Computed values

r2SCAN-D4/SMD//B3LYP-D4 predicts that Si(SiH3)(OH)2-SiH3 + HF + AcOH (aqueous Si–Si cleavage, Si cluster model) (extra explicit H2O: 3, etchant: 1 mol/L, preassociated, mechanism: associative) (remark: this method missed its lab check) has a Gibbs free energy of association of the separated reactants into the reactant complex at 25 °C of 9.4 kJ mol⁻¹, a relative Gibbs energy of TS1 (Si-F formation, 25 °C, separated reactants taken as zero) of 37.6 kJ mol⁻¹, a Gibbs free energy of the intermediate (adduct) relative to the separated reactants at 25 °C of 29.7 kJ mol⁻¹, a G_rel of TS2 (Si–Si scission + 2 H transfers, 25 °C, zero at isolated reactants) of 61.8 kJ mol⁻¹ and a relative Gibbs energy of the post-reaction complex (25 °C, separated reactants as zero) of -114.4 kJ mol⁻¹.

PBE0-D3(BJ)/SMD//B3LYP-D4 predicts that the aqueous oxidation of the Si-H bond of Si(OSiH3)3-H (a cluster model of silicon's native oxide) by H2O2 (3 further explicit waters, etchant at 1 mol/L, multistep oxidation) (remark: this method missed its lab check) has a Gibbs free energy of association of the separated reactants into the reactant complex at 25 °C of 35.8 kJ mol⁻¹, a Gibbs free energy of the intermediate (adduct) relative to the separated reactants at 25 °C of 83.1 kJ mol⁻¹, a Gibbs free energy change from the separate reactants to transition state 2 (O–H bond formation, Si–H and O–O bond rupture, H transfer) at 25 °C of 105.2 kJ mol⁻¹ and a relative Gibbs energy of the post-reaction complex (25 °C, separated reactants as zero) of -422.8 kJ mol⁻¹.